Crystal & Space group & Case & Method & Remark & Result \\
\hline
Hf$_{2}$AuAl$_{3}$ & R$\bar{3}$m & (01$\bar{1}$2) slab & r²SCAN+rVV10 & - & surface energy 2.19 J/m2 \\
Ti$_{3}$ZnO & Pm$\bar{3}$m & (110) slab & PBEsol & - & work function 3.07 eV \\
SrCaSn & Pnma & (201) slab & r²SCAN+rVV10 & - & surface energy 0.83 J/m2 \\
Rb3PdO2 & Pnnm & - & r²SCAN & - & density 4.32 g/cm³; energy above competing phases 25 meV/atom; cohesive energy 2.97 eV/atom \\
Mg$_{2}$CdSe$_{3}$ & Cc & (101) slab & r²SCAN & - & surface energy 0.48 J/m2 \\
Heusler Co$_{2}$NbAl & - & - & r²SCAN & - & density 7.56 g/cm³; energy above competing phases -123 meV/atom; cohesive energy 5.31 eV/atom; states at Fermi level 0.20 per eV per atom \\
Hf3GaN & Cmcm & (130) surface & r²SCAN & - & work function 3.98 eV \\
Pt7Sb & Fm-3m & - & r²SCAN, for the best-conducting or the mean polarisation & above a zero of ε1 at 5.63 eV that is too damped to count & energy of the lowest plasmon for the best-conducting or the mean polarisation 23.67 eV \\